Simulation summary

formula	symmetry	system	method	result
Bi2O6S	C2/c	Pb-on-Bi substitution	DD-RSH-CAM	charge-state transition level (+1/-1) referenced to the VBM 1.36 eV; charge-state transition level (+1/-1) under the CBM 3.45 eV
chalcopyrite As2SiZn	I-42d	interstitial As, in the growth that favours it most	r2SCAN with HSE06 band edges	defect formation enthalpy with the Fermi energy at midgap 3.49 eV